DFT results

- alpha-MoCl₃: r²SCAN+D4 density 3.63 g cm⁻³, energy relative to competing phases -84 meV atom⁻¹ [experiment: density 3.74 g/cm³ (α)]
- PbBaTe₂ [R3̄m]: r²SCAN+rVV10 ΔEf -1.27 eV atom⁻¹
- IrYbSb [Pnma]: r2SCAN average volume per atom 21.0 Å³/atom
- In₂CdIr [Cmcm]: r2SCAN average volume per atom 20.6 Å³/atom